With r²SCAN+rVV10 with HSE06 band edges, we obtain for a Cl atom occupying an O lattice site (Cl_O) in monoclinic Rb2(OH)Br in P2_1/m, #11 a (+1/0) defect level above the top of the valence band of 3.32 eV, a donor ionization energy (+1/0) of 1.73 eV, an acceptor ionization energy (0/-1) of 3.63 eV and a (0/-1) defect level below the bottom of the conduction band of 1.42 eV.
With r²SCAN with HSE06 band edges, we obtain for a Li self-interstitial (Li_i) in rhombohedral Li7NbO6 in R3, #146 (defect formation energy minimized over growth conditions) (remark: further charges may be stable; The perfect crystal gains by a distortion that a defect or a carrier set off in another calculation, so it is probably unstable at 0 K, and these numbers are for the undistorted form) an energy of defect formation with the Fermi level at the gap centre of -1.38 eV.
Calculations on a (100)-oriented surface of tetragonal VTe4 in P4/mcc, #124 (terminated by Te over Te and V, from the bulk band edges) with HSE06 yield an electron affinity (EA) of 4.5 eV.
Calculations on a (001)-oriented surface of monoclinic Al4GeO8 in C2/m, #12 (terminated by O over Al) with r2SCAN yield a surface energy γ of 1.7 J/m².
With r²SCAN+U, we obtain for tetragonal Sr2FeO3F in P4/nmm, #129 an E_form of -2.9 eV/atom.
Calculations on a vanadium atom occupying a W lattice site in monoclinic W2SeS3 in Pm, #6 (1b position, fractional coordinates 0.49, 0.5, 1.0, optimal growth conditions for forming the defect) with r²SCAN+rVV10 with HSE06 band edges yield an energy of defect formation with the Fermi level at the gap centre of -0.24 eV.
Calculations on a Dy atom occupying a Sr lattice site (Dy_Sr) in orthorhombic Ba2SrO3 in Immm, #71 (defect formation energy minimized over growth conditions) with r²SCAN with HSE06 band edges (remark: further charges may be stable) yield a defect formation energy of the +1 charge state for EF at the valence band edge of -3.10 eV and a defect formation energy of the 0 charge state for EF at the valence band edge of 0.43 eV.
With r2SCAN, we obtain for W on Hf's site next to a vacancy of Hf in monoclinic HfO2 in P21/c (remark: the host may rearrange around W_Hf–v_Hf(+1); W_Hf–v_Hf can rearrange into a lower defect; the host may rearrange around v_Hf(-1)) an association energy (W_Hf^{••} + Va_Hf′ → (W_Hf-Va_Hf)^{•}, positive if bound) of 0.91 eV.
Calculations on a (001)-oriented surface of tetragonal MgPd4Cu3 in P4/mmm, #123 (terminated by 2 Cu over 2 Pd and, on the other side, terminated by 2 Pd over MgCu) with r2SCAN yield an avg. surface energy γs of 1.85 J/m² and an azimuthally averaged mean surface stress (tensile > 0) of 1.4 N/m.
Calculations on a vacancy–Si defect pair (Va_Ga–Si_Ga) in GaN with r2SCAN yield a (+1/0) defect level above the top of the valence band of 0.38 eV, an acceptor ionization energy (0/-1) of 1.00 eV and a (-1/-2) defect level above the top of the valence band of 1.39 eV.
Calculations on an Y–Sr defect pair (Y_Zr–Sr_Hf) in monoclinic HfZrO4 in Pc, #7 (ordered alloy) with PBE0 (remark: the host may rearrange around Sr_Hf–Y_Zr(+1); the host may rearrange around Sr_Hf(+2)) yield an association energy (Sr_Hf^{••} + Y_Zr′ → (Sr_Hf-Y_Zr)^{•}, positive if bound) of 0.31 eV.
With r²SCAN+rVV10, we obtain for a disordered solid solution of Cd0.75Mn0.25Se in F-43m, #216 an E_form of -0.8 eV/atom.
With r²SCAN+rVV10 with HSE06 band edges, we obtain for interstitial H in Cu2In2Te3S in C2 (in the growth that favours it most) a defect formation energy of the +1 charge state for EF at the valence band edge of 1.23 eV and a defect formation energy of the -1 charge state for EF at the valence band edge of 2.49 eV.
With r²SCAN+rVV10 with HSE06 band edges, we obtain for an O self-interstitial (O_i) in MoO3-II a ZPL energy for hole capture by the 0 charge state of 1.75 eV, a relaxation energy for hole capture in charge state 0 of 1.07 eV, a mean phonon energy ħω for hole capture at q = 0 of 69 meV, a lower-bound Huang-Rhys factor for capture of a hole by the defect with charge 0 of 15.6 and a classical barrier for nonradiative hole capture in charge state 0 of 0.11 eV.
With r2SCAN, we obtain for a (110)-oriented surface of cubic Laves phase TaCo2 (terminated by TaCo over Co and, on the other side, terminated by Co over TaCo) an avg. surface energy γs of 2.92 J/m² and an azimuthally averaged mean surface stress (tensile > 0) of 2.1 N/m.
With r²SCAN with HSE06 band edges, we obtain for interstitial H (H_i) in anhydrite (CaSO4) a free-to-bound emission linewidth at 300 K (electron capture in charge state 0) of 1.07 eV.